Calculated properties

Task: estimate the HSE06 ΔSCF on r2SCAN+rVV10 geometries result for a Si atom (bonded to 2 H and N, and to O of the surface) of intact adsorbed SiH3(NiPr2) on bare amorphous InGaZnO4 (coverage 0.86 per nm²) (remark: its lab check passed, but had no case like this; one small patch, and a learned potential made the glass; partly dissociated, with a bond stretched by over 18%; at best metastable, as a reacted form is lower; a bond of the surface opens).
Answer: Si 2p3/2 binding energy (referenced to the vacuum level of the adsorbate-free surface, calibrated to one measured line) 107.38 eV

Task: estimate the r2SCAN ΔSCF on r2SCAN+rVV10 geometries result for a C atom (in C6H16HfN2; bonded to 2 H, N and C; C-N 1.45 Å, C-C 1.52 Å) of the adsorbed product of the step O-H* + O-Hf(NEtMe)3* → (O)2Hf(NEtMe)2* + HNEtMe (earlier: Hf(NEtMe)4 binds at O-H and loses NEtMe as HNEtMe) on hydroxylated α-Al2O3(0001), with 15.3 bridging OH per nm² (coverage 0.73 per nm²) (remark: its lab check passed, but had no case like this; the product may have lower forms).
Answer: C 1s binding energy (referenced to the vacuum level of the adsorbate-free surface, calibrated to one measured line) 289.67 eV

Q: What does r2SCAN+rVV10 give for S/Si(100)-p(2×2) (bare surface, buckled dimers) (coverage 0.85 per nm²)?
A: The deformation energy of the surface is 0.27 eV, the adsorbate-slab interaction energy, excluding deformation energies is -5.25 eV, the nonlocal correlation contribution to the adsorption energy (dispersion) is -0.11 eV, the ΔE_ZPE on adsorption is 0.05 eV and the maximum harmonic frequency of the adsorbate is 575 cm^-1.

Q: What does scalar-relativistic CCSD(T) give for a pair of neutral He and N atoms in vacuum (lowest electronic state found, relative to the separate atoms) (remark: not checked against measurements)?
A: The V(r = 0.6 Å) is 21.92 eV, the V(r = 0.7 Å) is 12.52 eV, the V(r = 0.8 Å) is 8.022 eV, the V(r = 0.9 Å) is 5.854 eV, the V(r = 1 Å) is 4.765 eV and the V(r = 1.1 Å) is 4.169 eV.

Q: What does PBEsol give for an anatase cell of 24 TiO2 units in which aluminum replaces 2 of the titanium atoms and 1 oxygen atom is missing (lowest arrangement found, stress-free, space group P2/m, the ideal anatase cell's axes a ≤ b, single domain at 0 K and fixed strain) (remark: the same calculation in r2SCAN+rVV10 missed its lab check)?
A: The relative permittivity εr in the b direction from the D–E chord between ±1 MV/cm is 57.7, the induced polarization ΔP along b at E = 1 MV/cm is 5.02 μC/cm2 and the b-axis energy storage density (ESD) at 1 MV/cm is 2.50 J/cm³.

Q: What does transition-state theory on rev-vdW-DF2//r2SCAN+rVV10 give for the reaction CH3* + H* → CH4(g) (recombinative desorption) at two bonded surface atoms (Ga-CH3 and As-H) on otherwise clean Al0.5Ga0.5As(110) surface (1.36 nm² cell) (remark: r2SCAN+rVV10 missed its lab check on barriers; a higher saddle may lie on the way; one random arrangement of the alloy)?
A: The common logarithm of the reaction rate constant over the barrier (s⁻¹) at T = 400 °C is 2.5, the common logarithm of the reaction rate constant over the barrier (s⁻¹) at T = 550 °C is 4.4 and the common logarithm of the reaction rate constant over the barrier (s⁻¹) at T = 700 °C is 5.7.

Q: What does r2SCAN-D4//ωB97X-D3(BJ) give for the gas-phase dissociative electron attachment e⁻ + Hf(MeCp)(NMe2)2 → Hf(NMe2)2⁻ + MeCp (remark: not checked against measurements)?
A: The 0 K thermochemical limit for the reaction is 4.06 eV.

Q: What does ωB97M-V/SMD//B3LYP-D4 give for the aqueous cleavage of the Si-C bond of Si(OH)3-CH2SiH3 (a cluster model of SiC or SiCO) by HF with H3O⁺ (3 further explicit waters, etchant at 1 mol/L, its parts already together, dissociative path) (remark: this method missed its lab check)?
A: The ΔG‡ at 25 °C (maximum rise in G from the reactants or any prior minimum) is 149.8 kJ/mol and the log10 of the pseudo-first-order Eyring rate constant per bond in s⁻¹ at 25 °C and 1 mol/L preassociated etchant is -13.5.

Q: What does r2SCAN+rVV10 give for a Hf atom (bonded to 4 N, and to 2 O of the surface) of intact adsorbed Hf(NMe2)4 on hydroxylated m-HfO2(-111) slab with 2.3 singly coordinated and 2.3 bridge-bonded OH groups per nm² of surface (coverage 0.76 per nm²) (remark: at best metastable, as a reacted form is lower)?
A: The shortest Hf–N bond length is 2.06 Å, the maximum Hf–N bond length is 2.33 Å, the shortest Hf–O bond length to the surface is 2.14 Å, the longest Hf–O(surf) bond length is 2.25 Å and the height above the topmost non-hydrogen atom of the adsorbate-free surface is 1.1 Å.

Task: estimate the ωB97M-V//ωB97X-D3(BJ) result for gaseous TiCpCl2 (name: dichloro(cyclopentadienyl)titanium).
Answer: weight of Ti-centered 3d orbitals in the vertical-ionization hole orbital 84 %, weight of Ti-centered 4s orbitals in the vertical-ionization hole orbital 6 %, weight of the vertical-ionisation hole orbital outside the span of the occupied free-atom shells 5 % and r_rms of the orbital vacated on vertical ionisation 1.2 Å

Q: What does PBE0-D3(BJ)//ωB97X-D3(BJ) give for the gas-phase dissociative electron attachment e⁻ + InMe(OSiMe3) → InMe + OSiMe3⁻ (remark: not checked against measurements)?
A: The 0 K thermochemical limit for the reaction is -0.14 eV.

Q: What does rev-vdW-DF2 give for the reaction Al(acac)I* → AlI* + acac* on Al/Rh-terminated RhAl(110) (acac: acetylacetonate) (remark: this method missed its lab check; a pose with a barely broken bond is lower)?
A: The forward activation barrier from the adsorbed reactant is 1.71 eV.

Q: What does ωB97M-V//ωB97X-D3(BJ) give for the gas-phase dissociation Ir(SiH3)(CO)⁺ (rearranged) → Ir(CO) + SiH3⁺ (remark: not checked against measurements; includes a large, rough spin-orbit shift; unsure, as CCSD(T) disagrees)?
A: The fragmentation energy at 0 K is 3.34 eV.

Task: estimate the r2SCAN+rVV10 result for Au_4 on Ru(0001)-(2×2)-O (0.25 ML, hcp sites) (lowest heaped or upright form) (remark: the slab's magnetism may be an artefact).
Answer: closest Au···Au contact within the cluster 2.67 Å, d_min to surface Ru 2.67 Å, cluster net charge from Bader analysis -0.47 e, sum of the Hirshfeld spin moments of the cluster atoms 0.0 μB and adhesion energy of the cluster to the support, without cluster relaxation energy (positive = attractive) 7.75 eV

Q: What does HSE06 give for a regular Hf-O bond near the interface of monoclinic HfO2(001) on amorphous SiO2 (0.3 Å into the monoclinic HfO2 from interface 1, total charge 0, reaction: Hf-O + HF → Hf-F + H-O) (remark: one path at one site in one model; the bonds that change differ from those named; not checked against measurements)?
A: The barrier for the forward reaction is 0.33 eV, the reverse energy barrier is 0.40 eV and the ΔE = E_final − E_initial is -0.07 eV.

Q: What does transition-state theory on HSE06-D3(BJ)//r2SCAN+rVV10 give for the reaction Hf(NMe2)4 → HfC8H24N4(H2)* (in which the surface's O-H bond parts, with what it took from the surface in brackets; Hf(NMe2)4 = tetrakis(dimethylamido)hafnium) at a full inhibitor layer of trimethoxy(propyl)silane (bound by Si(nPr)(OMe)3 + H* → SiC5H13O2* + CH4O; 1.6 per nm²), less one molecule per cell, on a-Ta2O5 (4.7 OH/nm²) (1.27 nm² cell, gas at 10 Pa) (remark: not checked against measurements; one patch of a glass that a learned potential made; the product can fall back, so it assumes a further step that takes 1 s; the slab has a lower form; with estimated vibrations)?
A: The log10(net TOF / s⁻¹) at 150 °C, without competing reactions is -1.7, the log10(net TOF / s⁻¹) at 250 °C, without competing reactions is -5.2 and the log10(net TOF / s⁻¹) at 350 °C, without competing reactions is -7.6.